Calculated properties

[PBE] (11-20) Al1 As3 B1 Ga1 surface [P3m1], 5.8 Å slab: calculated E_g^dir = 0.395 eV
[PBEsol] (100) Al1 Br4 Cl2 Cs2 In1 surface [I4/mmm], 11.9 Å slab (remark: doubtful: the cell's symmetry or starting geometry may have kept it from a lower structure): calculated E_g^dir = 1.593 eV
[HSE06@PBE] (110) cubic GaN surface, 7.9 Å slab: calculated E_g^dir = 2.804 eV; vs experiment: bulk GaN (zincblende, F-43m): band gap = 3.23 eV (298 K)
[PBE+D2] Cd1 Te2 Zn1 [I-42d]: calculated E_g^dir = 0.999 eV